Computed values

Calculations on monoclinic TaZr$_{2}$Sr$_{2}$NaN$_{6}$ [C2/m] with HSE yield a magnetic moment per atom of 0.00 Bohr magnetons per atom.

With HSE, we obtain for tetragonal GaZnLiN$_{2}$ [P-4m2] a magnetic moment per atom of 0.00 Bohr magnetons per atom.

Calculations on rhombohedral Al$_{6}$Ga$_{5}$Ir$_{4}$ [R3] with r²SCAN yield a magnetic moment per atom of 0.00 Bohr magnetons per atom.

Calculations on tetragonal CdNa$_{2}$GeSe$_{4}$ [I-4] with r2SCAN+rVV10 yield a magnetic moment per atom of 0.00 Bohr magnetons per atom.